Computed values

O vacancy with added H and OH near the interface of Si4O5N2 on Si(001), at a depth of 0.3 Å in amorphous Si$_4$O$_5$N$_2$ from interface 1 | HISS (remark: one site in one model; a lower structure may be missing; its depth differs with its charge; not checked against measurements) | binding energy (positive if bound) relative to a free H atom and a free OH radical (charge 0 before and after): 6.98 eV | binding energy (positive if bound) relative to a free H atom and a free OH radical (Fermi level at the VBM of Si): 6.98 eV | binding energy (positive if bound) relative to a free H atom and a free OH radical (Fermi level at mid-gap of Si): 6.98 eV | binding energy (positive if bound) relative to a free H atom and a free OH radical (Fermi level at the CBM of Si): 6.98 eV